r2SCAN+rVV10 predicts that AlN(0001) with 75% of the surface Al atoms terminated by NH<sub>2</sub> and 25% by NH<sub>3</sub>, after replacement of 6.0 NH<sub>2</sub>/nm² with Br (1.00 nm² surface cell) (remark: a rebuilt layer, which a real surface needn't reach; the polar slab has an unscreened field) has a mean atoms-in-molecules (AIM) charge by Bader partitioning for added Br with Al coordination number 1 of -0.78 e and a mean Br-Al bond distance for added Br coordinated to 1 Al of 2.382 Å.

r2SCAN+rVV10 gives α-cristobalite SiO2(101) with 4.9 single silanols per nm², after replacing 4.9 OH per nm² by F (1.63 nm² cell) a mean atoms-in-molecules (AIM) charge by Bader partitioning for added F with Si coordination number 1 of -0.86 e and a mean F-Si bond distance for added F coordinated to 1 Si of 1.569 Å.